First-principles data

Calculations on the Ag_Zn–Li_Zn center in wurtzite zinc monoxide (No. 186) (charge 0, spin 1, about Cs symmetry, nucleus: Zn with 4 O at 1.92 to 2.01 Å, 3.34 Å from the atom with the most spin, mean of 2 alike) with HSE06 (remark: the isotropic part lacks core polarization) yield a smallest-magnitude principal value of the ⁶⁷Zn hyperfine tensor of -4.20 MHz, a zinc-67 hyperfine interaction along the principal axis of intermediate coupling strength of -4.51 MHz and a ⁶⁷Zn HFC tensor eigenvalue of greatest magnitude of -6.06 MHz.

Calculations on a short-circuited capacitor of wurtzite Al0.67Sc0.33N (0001) between a Pt(111) bottom electrode and an Au(111) top electrode (8 cation planes thick, ordered alloy with zigzag chains of the rarer cation, fcc Pt and fcc Au strained to fit the film, abrupt single-domain model, at the top electrode) with spin-polarized r²SCAN+rVV10 on geometries relaxed without spin (remark: the same calculation in r2SCAN+rVV10 missed its lab check; includes any change in the interface's bonding) yield a change in electron Schottky barrier height on polarization reversal (P away from minus toward the electrode) of 0.86 eV.

Calculations on Sn at the Σ3(111)[1-10] coherent twin boundary in fcc Ir (1.3 solute atoms per nm²) with GGA-PBEsol (remark: the same calculation in r2SCAN missed its lab check) yield a segregation energy at the most stable site, relative to the most stable site in bulk Ir (negative = bound) of -0.12 eV.

With HSE06 on r²SCAN geometries, we obtain for an O atom (bonded to 2 In and 2 Zn; 2.97 Å from the defect) at interstitial H (charge +1; as a hydroxyl; nearest metals Zn at 2.4 Å, Zn at 2.5 Å, Zn at 2.5 Å, In at 2.6 Å and Zn at 2.6 Å) in amorphous indium-zinc oxide (1:2 In:Zn) (remark: such values missed their lab check; a learned potential made the glass) a ¹⁷O quadrupolar coupling constant C_Q of 2.46 MHz.

Calculations on the band of the O-H stretch of OH bonded to Ga and In (one mode per cell) at the reacting site before the step O-H* + O-HfCl3* → (O)2HfCl2* + HCl (earlier: HfCl4 binds at O-H and loses Cl as HCl) on amorphous InGaZnO4 with a surface OH density of 6.9 nm⁻² (1.2 nm² cell) with rev-vdW-DF2 (remark: such values missed their lab check in r2SCAN+rVV10; one small patch, and a learned potential made the glass) yield a vibrational frequency in the harmonic approximation of 3644 cm-1.

With GGA-PBEsol, we obtain for the Bi adatom on single-layer 1T-PtSe2 (unreacted with the surface) (remark: the same calculation in r2SCAN+rVV10 missed its lab check) a −E_ads, relative to the free atom (positive for stable adsorption) of 0.88 eV.

Calculations on the removal of one surface atom as Pd(g) on Pd(100) + 3.3 Cl/nm² (adsorbed on the bare surface) (1.21 nm² cell) with RPBE//r²SCAN+rVV10 (remark: not checked against measurements; an upper bound; its electronic state is in doubt; r2SCAN+rVV10's magnetism here may be an artefact) yield a lowest removal energy found among the sites, with any ligands supplied by the surface of 3.37 eV.

Calculations on the gas-phase conversion of TaH2(CH3)Cl2 to TaH3Cl2 via protonolysis by H2 with release of CH4 with PW6B95-D3(BJ)//ωB97X-D3(BJ) (remark: the same calculation in ωB97M-V missed its lab check on transition metals' reaction enthalpies) yield a H(products) − H(reactants) at 298 K of -16.1 kJ/mol.

With r²SCAN, we obtain for the V_O + 2H defect close to the HfO2/Si(001) interface (1.1 Å into the amorphous HfO2 from interface 1, the upper (001) face of Si against HfO2) (remark: one site in one model; the same calculation in HSE06 missed its lab check) a (+2/0) charge transition level above the Si VBM of 0.66 eV.

With ωB97M-V/SMD//B3LYP-D4, we obtain for the rupture of the Si–N linkage of Si(NH2)F2-N(SiH3)2, a molecular model of silicon nitride, by F⁻ together with NH4⁺ in aqueous medium (3 further explicit waters, etchant at 1 mol/L, its parts already together, associative path) (remark: this method missed its lab check; the vibrations don't confirm a saddle) a free energy of the Si–F bond-forming transition state TS1 relative to the isolated reactants at 25 °C of 30.4 kJ/mol.

Calculations on an Os_Hf center in m-hafnium dioxide (charge +3, spin 1/2, about C1 symmetry, nucleus: O with 1 Os at 2.16 Å, 3 Hf at 2.19 to 2.29 Å and 1 O at 2.47 Å, 2.16 Å from the atom with the most spin) with r²SCAN on HSE06 geometries (remark: in a test radical the isotropic part was over 25% off the all-electron value) yield a Fermi contact hyperfine coupling a_iso of ¹⁷O of -4.13 MHz and an axial component of the ¹⁷O hyperfine tensor, (A∥ − A_iso)/2 of -3.75 MHz.

Calculations on an additional N atom in a-TaC (in one cell, at the most stable site, with nearby atoms Ta 1.92, Ta 2.05, Ta 2.06 Å away) with r²SCAN (remark: a most stable site has a host atom moved to another place, and a lower one may have been missed; a learned potential made the glass) yield a lowest of the three normal-mode frequencies of nitrogen in a rigid host of 272 cm-1, a N local vibrational mode (LVM) frequency (middle of three, fixed host) of 443 cm-1 and a highest of the three local vibrational mode (LVM) frequencies of N in the frozen host of 767 cm-1.

Calculations on Tl-substituted Si3Ge (P-4m2, 2.08% of Si atoms replaced, dopant density 7.5×10²⁰ cm⁻³) (ordered alloy, periodic array of neutral dopants, site beside 2 Si and 2 Ge, at the undoped r2SCAN lattice, site symmetry mm2, no spin-orbit coupling) with LAK on r²SCAN geometries (remark: not checked against measurements; another form is close in energy, and other methods may prefer it) yield a ΔE_V on doping (host-core aligned) of 0.214 eV, a band-unfolding weight of the VBM state of 83 %, a thallium character of the valence band edge of 7.3 %, a ΔE_CBM (doped minus undoped, host cores aligned) of 0.043 eV, a remaining spectral weight at the bottom of the conduction band of 96 % and a projection of the CBM state onto Tl of 0.9 %.

With PBEsol + Landauer transport, we obtain for cobalt replacing aluminum at a Σ5 (210)[001] symmetrical tilt boundary in CsCl-structured NiAl (2.73 solute atoms per nm²) (remark: the same calculation in r2SCAN missed its lab check on pure metals' clean boundaries; what a magnetic solute adds depends strongly on the functional; the functionals differ on the solute's moment; may not be converged) a specific resistance of the spin-up channel of 1.94 fΩ m² and a spin-down areal resistance of 2.22 fΩ m².

With r²SCAN+rVV10, we obtain for the band of the symmetric N-C stretch of CH3 bonded to N (3 modes per cell) at the reacting site after the step O-H* + Hf(NMe2)4 → O-Hf(NMe2)3* + HNMe2 on hydroxyl-terminated MgO(111) (bridging OH, 13.1 nm⁻²) (0.9 nm² cell) (remark: the product may have lower forms) a bond length averaged over the stretching bonds of 1.448 Å, a k_∥ (Cartesian, interatomic, along the bond) of 19.8 eV/Å² and a weight of the assigned motion in the band of 80 %.

With PBEsol on HSE06 geometries, we obtain for the B_Si–O_N center in sinoite (disilicon dinitride oxide) (charge -1, spin 1/2, about C1 symmetry, nucleus: N with 1 B at 1.54 Å and 2 Si at 1.70 to 1.71 Å, 1.54 Å from the atom with the most spin) (remark: this charge is never the stable one) a ¹⁴N Fermi contact hyperfine constant of 13.0 MHz, an axial part b of the ¹⁴N hyperfine interaction (A∥ = a_iso + 2b) of 2.37 MHz, a C_Q(¹⁴N) of -1.90 MHz and a spin density integrated over the atom's Voronoi cell of 0.062 electrons.